## CH$_3$CH$_2$CH$_2$_ads on tungsten (110)
rev-vdW-DF2 results
net adsorbate charge (Bader partitioning of the electron density): -0.50 e
work-function difference between the surface with and without the adsorbate, one adsorbate per 1.14 nm²: -0.71 eV
highest harmonic vibrational frequency of the adsorbate: 3017 cm⁻¹

## PH$_2$ on δ-Ni$_2$Si(100), Ni-terminated, in the b < a < c axis setting
rev-vdW-DF2 results
net adsorbate charge (Bader partitioning of the electron density): -0.06 e
work-function difference between the surface with and without the adsorbate, one adsorbate per 1.05 nm²: -0.10 eV
highest harmonic vibrational frequency of the adsorbate: 2322 cm⁻¹

## CCCHO_ads on rhodium (211)
rev-vdW-DF2 results
net adsorbate charge (Bader partitioning of the electron density): -0.71 e
work-function difference between the surface with and without the adsorbate, one adsorbate per 1.07 nm²: -0.21 eV
highest harmonic vibrational frequency of the adsorbate: 2944 cm⁻¹

## SiH$_4$ on F-precovered Ir(111) (7.8 F/nm²), 1.03 nm² cell
rev-vdW-DF2 results
remark: an adsorbed state may be short-lived; only a state on top of the layer, and a chemisorbed one may have been missed; it may split as it lands
net adsorbate charge (Bader partitioning of the electron density): 0.03 e
work function change upon adsorption, ΔΦ: 0.04 eV
highest harmonic vibrational frequency of the adsorbate: 2183 cm⁻¹